## InNi2 (Fd-3m)
LDA results
formation energy from the elements: -0.05 eV atom⁻¹

## MgCd2WO6 (R3)
r²SCAN+D3(BJ)-ATM results
ε_∞ (isotropic average): 4.900
directionally averaged long-wavelength refractive index: 2.213
birefringence Δn (n_e − n_o): -0.038

## Au2Ta3 (I4/mmm)
HSE results
formation energy from the elements: -0.18 eV atom⁻¹

## PbNaSb (P63mc)
AM05 results
mean atomic volume: 32.3 Å3/atom